First-principles data

Compound	Space group	System	Theory	Remark	Result
BiTeSe	C2/m	evaluated at temperature T = 300 K	r²SCAN+rVV10	-	heat-carrier mean free path (median) 27 nm; thermal-conductivity-weighted median phonon group velocity 1.4 km s⁻¹; median lifetime of heat-carrying phonons 18 ps
AuYBaSe3	Cmcm	-	r²SCAN+rVV10	has imaginary modes; without LO-TO splitting	ω_max(Γ) 192 cm-1
La4Ga2O9	P21/c	-	r2SCAN	-	Fröhlich coupling constant α for electrons 2.41; e⁻ polaron binding energy 142 meV; electron-polaron mass m_pol 0.89 m_0; ⟨ħω_LO⟩ 57 meV
In3GaSb4	P-43m	at 300 K	r²SCAN+rVV10	-	κ_lat 12 W/mK; monoisotopic lattice thermal conductivity 12 W/mK; phonon thermal conductivity κph in grains of size 100 nm 4.8 W/mK; phonon thermal diffusivity 9.7 mm²/s; volumetric heat capacity at constant volume 1.21 MJ/(m³ K); anharmonic phonon linewidth as a percentage of phonon frequency (weighted by heat capacity) 0.83
Na(H3PO4)(HSO4)	P21	holes	r²SCAN+SOC	The holes are so heavy that they may hop rather than move in bands, which the calculation assumes	S at carrier concentration 1e+18 cm⁻³ and T = 300 K 805 uV/K; S at carrier concentration 1e+19 cm⁻³ and T = 300 K 606 uV/K; S at carrier concentration 1e+20 cm⁻³ and T = 300 K 408 uV/K; S at carrier concentration 1e+21 cm⁻³ and T = 300 K 209 uV/K
CdAg2GeS4	Pna2_1	-	r2SCAN	-	linear strain along a (%) per 1% increase in volume 0.30; percent change in lattice parameter b per 1% change in volume 0.43; Δc/c0 in percent at a ΔV/V0 of 1% 0.27
Ba2YInO5	Cmc21	holes	HSE06+SOC	The holes are so heavy that they may hop rather than move in bands, which the calculation assumes	S at carrier concentration 1e+18 cm⁻³ and T = 600 K 816 uV/K; S at carrier concentration 1e+19 cm⁻³ and T = 600 K 618 uV/K; S at carrier concentration 1e+20 cm⁻³ and T = 600 K 421 uV/K; S at carrier concentration 1e+21 cm⁻³ and T = 600 K 233 uV/K
Cu2MgY2	P4/mbm	-	r2SCAN	-	ΔSC 0.49 meV; relative spread of the superconducting gap 46 %; London penetration depth λL 63 nm; coherence length 88 nm; phonon-enhanced Sommerfeld coefficient 23 mJ/(K² mol of formula units); D(EF) including both spins 1.12 per eV per atom
Cu2GeTe3	Imm2	-	PBEsol+SOC	-	electron-phonon coupling parameter λep 0.15; proportion of the total e-ph coupling strength λ carried by the three lowest-lying branches 38 %; superconducting Tc 0.00 K; superconducting Tc from anisotropic theory 0.00 K; phonon-enhanced Sommerfeld coefficient 2.4 mJ/(K² mol of formula units); D(EF) including both spins 0.15 per eV per atom
V7S8	P-1	evaluated at temperature T = 300 K	r2SCAN	-	frequency below which phonons contribute 50% of κL 77 cm-1; frequency below which phonons contribute 90% of κL 143 cm-1
Co3Si	P6_3/mmc	Co 2p core electrons, reference: CoTe2, in space group 164	r2SCAN	-	Fermi-referenced EB 778.18 eV; XPS chemical shift 0.12 eV; initial-state CLS 0.73 eV; screening contribution to ΔEB -0.60 eV
Ca2MgSb2	Cmc21	holes	r²SCAN+SOC	The undoped crystal's own electrons and holes change the coefficient by 10 μV/K or more up to 10¹⁸ per cm³ at 900 K, and the second set's often at heavier doping and lower temperature too. Those values hang on the gap, and on giving electrons and holes the same relaxation time. r2SCAN usually makes a gap too narrow. HSE06 gives these bands a gap of 0.85 eV	(S²σ/τ)_max at T = 300 K subject to abs(S) ≥ 100 μV/K 2.5 ×10¹⁰ W/(m K² s); (S²σ/τ)_max at T = 600 K subject to abs(S) ≥ 100 μV/K 9.0 ×10¹⁰ W/(m K² s)
Bi2SrF8	C2/m	hole-type charge carriers	HSE06+SOC	-	S at carrier concentration 1e+18 cm⁻³ and T = 600 K 711 uV/K; S at carrier concentration 1e+19 cm⁻³ and T = 600 K 512 uV/K; S at carrier concentration 1e+20 cm⁻³ and T = 600 K 316 uV/K; S at carrier concentration 1e+21 cm⁻³ and T = 600 K 130 uV/K
SnLi2TeO6	Pnn2	hole-type charge carriers	HSE06+SOC	-	maximum PF/τ at 300 K 9.4 ×10¹⁰ W/(m K² s); maximum PF/τ at 600 K 19 ×10¹⁰ W/(m K² s); maximum PF/τ at 900 K 21 ×10¹⁰ W/(m K² s)
Ba2YFe3O8	P4/mmm	-	HSE06	-	electronic contribution to the dielectric constant 4.88; RI 2.21; birefringence Δn 0.050; R (below Eg) 0.142; αel 24.5 Å³ per formula unit
TaInSe2	P-6m2	-	r2SCAN	without LO-TO splitting	ω_max(Γ) 283 cm-1
Co2EuSi2	I4/mmm	-	PBEsol	-	electrical resistivity along the a axis at 300 K 17 uOhm cm; electrical resistivity along the c axis at 300 K 8.1 uOhm cm
HfW2O8	P213	-	r2SCAN	-	Hf phonon band center 160 cm-1; W phonon band center 208 cm-1; O phonon band center 449 cm-1
BiPr	Fm-3m	electrons in the conduction band	HSE06	-	S at carrier concentration 1e+18 cm⁻³ and T = 600 K -7 uV/K; S at carrier concentration 1e+19 cm⁻³ and T = 600 K -7 uV/K; S at carrier concentration 1e+20 cm⁻³ and T = 600 K -9 uV/K; S at carrier concentration 1e+21 cm⁻³ and T = 600 K -18 uV/K
La3YS6	R-3	electrons	HSE06+SOC	-	S at carrier concentration 1e+18 cm⁻³ and T = 600 K -727 uV/K; S at carrier concentration 1e+19 cm⁻³ and T = 600 K -529 uV/K; S at carrier concentration 1e+20 cm⁻³ and T = 600 K -330 uV/K; S at carrier concentration 1e+21 cm⁻³ and T = 600 K -127 uV/K
BiLaS	P4/nmm	-	PBEsol+SOC	-	energy of the highest-frequency phonon mode 31 meV
ZnC2O4·4H2O	P3_121	-	r²SCAN+rVV10	-	Zn phonon band center 173 cm-1; H phonon band center 1679 cm-1; C phonon band center 968 cm-1; O phonon band center 443 cm-1
ZrAl2Er2Ba5O13	P6_3/mmc	-	r2SCAN	has imaginary modes	most imaginary phonon frequency -111 cm-1; maximum phonon frequency 1017 cm-1
Ba6TeSe2S3	C2/m	holes	r²SCAN+SOC	-	maximum PF/τ at 300 K 4.8 ×10¹⁰ W/(m K² s); maximum PF/τ at 600 K 9.5 ×10¹⁰ W/(m K² s); maximum PF/τ at 900 K 14 ×10¹⁰ W/(m K² s)